DFT results

DFT-PBEsol run on hexagonal TaMo3C2N2 (P-6m2, No. 187), point defect P_{C}, 1/8 substitution finished: N(E) within ~0.4 eV of E_F = 0.265 states/eV per atom
DFT-HSE06 run on tetragonal ordered Sn0.5Ge0.25Si0.25 (I-42d, No. 122) finished: calculated largest gap near E_F = 0.593 eV, calculated electronic gap between occupied and empty levels = 0.593 eV
DFT-r2SCAN run on tetragonal Pt3AuZn2 (P4/mmm, No. 123), (110) face, 4.0 Å thick finished: average nearest-neighbor distance = 2.658 Å, film thickness measured between the outermost atomic centers = 2.300 Å, shortest interatomic distance = 2.613 Å
DFT-PBEsol run on trigonal MgPb2S2Se (P-3m1, No. 164), (11-20) face, 8.1 Å thick finished: γ_surf = 0.37 J m-2
DFT-HSE06 run on tetragonal Ir3PtAl4 (P4/mmm, No. 123), point defect V_{Al}^{0} (13-fold site), supercell size: 32 atoms finished: N(E) within ~0.4 eV of E_F = 0.203 states/eV per atom
WC run on TiTaWAl, (110)-cut slab, approx. thickness 12 Å, Cu instead of the outermost Al finished: WF = 4.22 eV
DFT-HSE06 run on BaSr3Ca4Bi4S2 (Amm2) finished: atomic volume = 34.7 Å^3/atom
DFT-HSE06 run on trigonal Y3AuZn2 (P-3m1, No. 164), (11-20) face, 5.0 Å thick finished: calculated bandgap = 0.00 eV